MS2 gives orthorhombic Co3Ni2Si10 [#71] an electronic density of states near the Fermi level (within about 0.4 eV) of 0.198 states/eV per atom.

PBE predicts that orthorhombic HfVP2 [#44] has a mean atomic volume of 16 Å3/atom.

WC predicts that monoclinic ordered Ga0.75Al0.25P [#8] (+3% (001) biaxial strain) has a harmonic average of the effective mass of holes over crystal directions of 0.226 m₀.

MACE-MPA-0 (machine-learned potential) predicts that trigonal YLaAl2O6 [#164] (remark: without LO-TO splitting) has a maximum zone-center phonon frequency (no LO-TO splitting) of 840 cm-1.

WC predicts that Cu2InAlO4 [P2/m] has a mean atomic volume of 12 Å3/atom.

PBE predicts that MgZnO2 [P4/mmm] (-2.25% biaxial strain in the (100) plane, other dimensions held) has a static relative permittivity of 15.

LAK predicts that cubic NiTa2 [#225] has an electronic density of states near the Fermi level (within about 0.2 eV) of 1.148 states/eV per atom.

revPBE predicts that orthorhombic VW [#65] (-1% (001) biaxial strain) has a density of states at the Fermi level of 0.982 states/eV per atom, an average electron speed at the Fermi level of 4.620 10⁵ m/s, a ΔE vs. the undeformed cell of 3.364 meV/atom and a ⟨σ_∥⟩ (tension positive) of -3.641 GPa.

Buckingham (force field) predicts that anatase titanium dioxide [#141] (-1.2% [001] uniaxial strain) has a lowest q = 0 optical phonon frequency ν_opt (minus sign if imaginary) of 227.9 cm-1.

HSE06@PBE gives trigonal ordered Ga0.75Al0.25N [#156] a calculated VBM–CBM gap of 3.6 eV. Experimentally, Ga0.75Al0.25N (alloy) has an optical gap of 4.2 eV (film, nanostructure, 10 K, approximate absorption edge, waveguide layer in GaN quantum dot heterostructure, photoluminescence excitation).

PBE predicts that a 2D sheet of ZrSSe has a calculated minimum vertical band gap of 0.674 eV.

PBE+D3(BJ)+SOC predicts that zinc-blende InAs [F-43m] (+2% uniaxial strain along [001]) has a ΔE vs. the undeformed cell of 1.615 meV/atom and a tension-positive uniaxial stress of 0.924 GPa.

SevenNet-0 (machine-learned potential) predicts that Sr6SiGeO2 [Pmma] (+1.6% biaxial strain in the (001) plane) has a mean atomic volume of 27 Å3/atom.

PET-OMAD-S (machine-learned potential) predicts that a 2D sheet of lead(II) oxide (PbO) (uniaxial strain of -2.4% in the sheet plane, transverse to the shortest primitive vector) has a ΔE vs. the undeformed cell of 0.974 meV/atom and a uniaxial membrane stress (negative in compression) of -0.399 N/m.

PBEsol gives trigonal HfTiMoN3 [#156] an a-axis lattice constant of 3.064 Å, a cell length c of 7.518 Å, a D_calc of 9.901 g/cm³ and a mean nearest-neighbour distance of 2.152 Å.

PBEsol predicts that rhombohedral scandium oxide (Sc2O3) [#167] (constrained to the In2O3 lattice) has a calculated VBM–CBM gap of 3.8 eV. In experiments on unstrained Sc2O3 (Ia-3), the band gap is 6.0 eV (approximate).